- RbReO$_2$F$_4$ (space group P$\bar{4}$2$_1$m, No. 113): r2SCAN+rVV10 nearest-neighbour bond length d(Re–O) 1.69 Å, nearest-neighbour bond length d(Re–F) 1.87 Å, nearest-neighbour bond length d(Rb–F) 2.68 Å
- C$_2$H$_6$N$_{10}$ (space group P$\bar{1}$, No. 2): r2SCAN+rVV10 shifted to the HSE06 gap photon energy hν at the 1 per micron onset of direct absorption 5.75 eV, calculated E$_{onset}$ − E$_g$ 0.05 eV, photon energy hν at the 10 per micron onset of direct absorption 6.04 eV, absorption coefficient at 589 nm from direct transitions 0.00 per μm, theoretical maximum power conversion efficiency of a 0.5 μm thick solar cell from direct absorption 0.0 %
- Ca$_2$La$_4$Bi$_3$N$_2$ (space group I4/mmm, No. 139): r2SCAN+rVV10 spectral extent of optical hyperbolicity 0.08 eV, average interband dielectric loss factor ε″ over the 800–2500 nm band 3.2
- MgHg$_2$Te$_3$ (space group Cc, No. 9): r2SCAN+rVV10 energy separation ΔE to the next valence band 0.00 eV
- Pb$_2$TmSbO$_6$ (space group C2/m, No. 12): r2SCAN lead 6s occupation number per atom 1.9, centroid of the occupied Pb 6s PDOS (E$_{VBM}$ = 0) -5.66 eV, lead 6p occupation number per atom 0.9, centroid of the occupied Pb 6p PDOS (E$_{VBM}$ = 0) -2.95 eV, thulium 5d occupation number per atom 1.3, centroid of the occupied Tm 5d PDOS (E$_{VBM}$ = 0) -3.59 eV
- V$_2$CoNi (space group P4/mmm, No. 123): r2SCAN total magnetic moment per atom 0.0 Bohr magnetons per atom
- Ti$_3$Zn$_2$In (space group P4/mmm, No. 123): r2SCAN real part of the dielectric function at 633 nm 0.77, ε″(633 nm) 20
- Sc3SbO7 (space group Cmcm): r2SCAN electron effective mass m$_e$* along the c direction 0.99 mₑ, electron effective mass m$_e$* along the a direction 1.5 mₑ, electron effective mass along b 19 mₑ